{"formula": "Ru lattice-matched in-plane to an Pd(111) substrate", "case": "overlayer coverage Θ = 1 monolayer", "xc": "r2SCAN+rVV10", "remark": "the slab's magnetism may be an artefact", "electronic work function (EWF) [eV]": 5.27, "nearest-neighbour distance between first-layer atoms and substrate Pd atoms [Å]": 2.68, "Bader charge q per atom, first atomic layer [e]": 0.08, "magnitude of the Hirshfeld spin population N↑ − N↓ per atom in the top layer [μB]": 1.55, "top-layer d-band center, εd − EF [eV]": -1.25}
{"formula": "RuAl(110) slab, initially bare, with Br surface coverage of 1.0 atoms per square nanometre", "case": "surface unit cell of 1.00 nm²", "xc": "RPBE//r2SCAN+rVV10", "remark": "r2SCAN+rVV10 missed its lab check on level shifts; r2SCAN+rVV10's magnetism here may be an artefact", "electronic work function [eV]": 4.65, "Δφ vs. the unmodified surface [eV]": 0.07}
{"formula": "layer of adsorbed SiCl on silicon-terminated CoSi2 (111)", "case": "1.12 nm² surface supercell", "xc": "rev-vdW-DF2", "remark": "the surface itself rearranges", "WF at 11.7 per nm² [eV]": 5.39}
{"formula": "pseudomorphic V on clean Ti-terminated TiN(111)", "case": "θ = 2 ML", "xc": "r2SCAN+rVV10", "remark": "the slab's magnetism may be an artefact", "electronic work function (EWF) [eV]": 3.68, "nearest-neighbour distance between first-layer atoms and substrate Ti atoms [Å]": 2.68, "Bader charge q per atom, first atomic layer [e]": -0.20, "magnitude of the Hirshfeld spin population N↑ − N↓ per atom in the top layer [μB]": 2.23, "top-layer d-band center, εd − EF [eV]": 0.85}